First-principles data

Crystal  Space group  System  Theory  Remark  Result  lab value
ZnSiN2  P-6m2  -  r2SCAN+D3(BJ)-ATM  -  enthalpy of formation 0.32 eV atom⁻¹  -
PdPtNi₂  R3̄m  -  PET-OMat-S (machine-learned potential)  -  wavenumber of the lowest-lying optical phonon at the Brillouin zone centre (negative if imaginary) 62.39 1/cm  -
molybdenum trisulfide (MoS₃)  -  2D sheet, +1.5% uniaxial strain along the shortest lattice vector  PBE  doubtful: the cells may differ in a second way, such as a distortion that only some of them made, so their differences needn't come from the stated change  conduction band minimum below the vacuum level 5.41 eV  -
AgCu₄As₃S₄  Pm  at 8 GPa  PBE  -  electronic density of states near the Fermi level (within about 0.4 eV) 0.257 states/eV per atom  -
HfSSe  -  2D sheet, in-plane strain: +1.6%, biaxial  HSE06@PBE  -  calculated minimum vertical band gap 2.654 eV  -
Ag2TaNbO6  R3  -  MACE-MPA-0 (machine-learned potential)  -  arithmetic mean of the Voigt and Reuss shear moduli 12.49 GPa; VRH Young's modulus 35.60 GPa; elastic stiffness constant C11 163.3 GPa; elastic stiffness constant C12 100.8 GPa; elastic stiffness constant C13 49.79 GPa; elastic stiffness constant C33 76.19 GPa  -
SnMoO₅  Pm  -  PET-OMAD-S (machine-learned potential)  -  volume 13.5 Å3/atom  -
MgCr₄S₈  R3m  uniaxial strain ∥ [112̄0]: +4.5%  SevenNet-l3i5 (machine-learned potential)  doubtful  volume 18.8 Å3/atom  -
GaAl₂P₃  Imm2  lattice parameters set to GaAl₂As₃ values  PBEsol  -  static dielectric constant κ 12.5  -
SnGeSi5C5  Cm  +2% biaxial strain in the (001) plane, other dimensions held  vdW-DF-cx  -  calculated band gap 0.00 eV  -
HfZrN₂  P4/mmm  -  PET-OMAD-S (machine-learned potential)  -  volume 11.6 Å3/atom  -
C  Fd-3m  -1% biaxial strain in the (001) plane  GFN1-xTB (tight binding)  -  hole effective mass (harmonic mean over directions) 0.417 m0; elastic strain energy 4.262 meV per atom; ⟨σ_∥⟩ (tension positive) -12.44 GPa  unstrained C (diamond, Fd-3m): hole mass = 0.75 m_e (Hall effective mass)
silver (Ag)  -  -  PBE  -  electronic density of states near the Fermi level (within about 0.2 eV) 0.275 states/eV per atom; average electron speed at the Fermi level 13.93 10⁵ m/s; arithmetic mean of the Voigt and Reuss shear moduli 27.53 GPa; VRH Young's modulus 75.04 GPa; elastic stiffness constant C11 110.9 GPa; elastic stiffness constant C12 81.27 GPa  shear modulus = 30.3 GPa (293 K, isotropic aggregate), Young's modulus = 79 GPa (fcc), C11 = 123 GPa, C12 = 93.67 GPa (single crystal, 293 K, adiabatic)
Hf₂ZrV  Imm2  -  PBE  -  volume 20.5 Å3/atom  -
Al₂PSb  R3m  at 2 GPa  PBE+D3(BJ)  -  calculated band gap 0.40 eV  -
moschelite (mercurous iodide)  -  -  LDA  -  calculated minimum vertical band gap 1.774 eV  -
NbW₂Mo₃  C2/m  biaxial ε_∥ = +1.6%, (001) plane  LDA  -  distance from molybdenum to the furthest atom in its first coordination sphere 2.766 Å; out-of-plane strain ε_⊥ for the (001) orientation -1.266 %  -
RbLiTaNbO₆  R3m  -  r2SCAN  -  electron effective mass 0.87 m0  -
SrCaNb₂O₆  Imm2  -  r2SCAN+rVV10  -  electronic density of states near the Fermi level (within about 0.2 eV) 0.288 states/eV per atom  -
Zr2GeSiO8  Cmm2  -  optB86b-vdW  -  volume 10.8 Å3/atom  -
indium arsenate (InAsO₄)  P3₁21  -  HSE06@PBE  -  calculated minimum vertical band gap 4.368 eV  -
Li₅HfNAs₂  P4/mmm  -  r2SCAN  -  incompressibility 68 GPa  -
Tl₂CS  R3̄m  -  PET-MAD-S 1.6 (machine-learned potential)  -  volume 19.3 Å3/atom  -
ZrTi₂N₃  P3̄m1  P3m1 configuration, 33% heteroatomic pairs  PBEsol  -  electronic density of states near the Fermi level (within about 0.4 eV) 0.368 states/eV per atom; energy relative to the P3̄m1 ordering with 33% unlike pairs 0.001 meV per atom  -
Ti₂PdNiSi₄  Pm  at 1.5 GPa  PBEsol  -  distance from silicon to the furthest atom in its first coordination sphere 2.891 Å; (V − V_0)/V_0 -0.967 %  -
Cd3S2Se  P3m1  -  GW (G₀W₀@LDA)  -  calculated minimum vertical band gap 1.217 eV  -
zirconium germanate (ZrGeO₄)  I4̄m2  at 6 GPa  AM05  -  calculated minimum vertical band gap 3.561 eV  -
C40 vanadium digermanide  -  -  PBE  -  calculated band gap 0.00 eV  -
Nb₄AlC₃  P6₃/mmc  uniaxial strain ∥ [11̄00]: +0.75%  PBEsol  -  volume 12.8 Å3/atom  -
SnSSe  -  2D sheet, +0.75% in-plane uniaxial strain perpendicular to the shortest lattice vector  HSE06@PBE  -  calculated band gap 1.44 eV  -
SnSi₃C₂Ge₂  Pm  +3.6% shear deformation between [001] and [010]  LDA  -  elastic strain energy 3.771 meV per atom; shear stress τ 2.208 GPa  -
HZO (HfZrO₄)  Pc  biaxial ε_∥ = -1.5%, (001) plane  HSE06@PBE  -  calculated band gap 6.01 eV  -